Calculated properties

bare RuAl(110), surface Ru atom (bonded to 6 Al and 4 Ru, and to N of the adsorbate; 0.2 Å above the adsorbate-free surface's top heavy atom) beside intact adsorbed N2, coverage 1.00 per nm² by r²SCAN ΔSCF on r²SCAN+rVV10 geometries (remark: its lab check passed, but had no case like this) => ruthenium 3d5/2 core-electron binding energy shift (ΔCEBE) from the same level in the substrate 0.43 eV, initial-state Ru 3d5/2 chemical shift referenced to the substrate signal 0.45 eV, ΔBE_final(Ru 3d5/2) vs. substrate peak -0.02 eV